Simulation summary

hydrogen-terminated Si(001)-2×1 surface, reaction GeH4(g) + H* → GeH3* + H2(g) (exchange with a surface group; the molecule's Ge atom gives one of its own H atoms to the leaving group, and takes the surface's) at a surface Ge atom next to Ge, A = 2.36 nm² per surface cell
functional: transition-state theory on r2SCAN+rVV10
remark: not checked against measurements; a lower path may exist
log10(rate/s⁻¹) per free site from the gas at 1 Torr, 400 °C: -9.3
log10(rate/s⁻¹) per free site from the gas at 1 Torr, 600 °C: -5.9
log10(rate/s⁻¹) per free site from the gas at 1 Torr, 800 °C: -3.8
log10(rate/s⁻¹) per free site from the gas at 1 Torr, 1000 °C: -2.2

wurtzite-structure AlN with 33.3% of its cation sites occupied by Sc, (0001) film, biaxial strain ε = -3%, one quasi-random cation arrangement in an Al₃₂Sc₁₆N₄₈ cell
functional: DFT (LDA)
remark: the same calculation in r2SCAN+rVV10 missed its lab check
high-frequency relative permittivity ε∞ perpendicular to c: 5.34
out-of-plane optical dielectric constant (parallel to c): 5.58